Computed values

| Crystal | Space group | System | Functional | Exothermicity of the O2 uptake reaction [eV per molecule] | O2 uptake by weight in the first reaction step [%] |
|---|---|---|---|---|---|
| cubic Sc3AlN | Pm-3m | species: O2 | r²SCAN | 12.27 | 18.2 |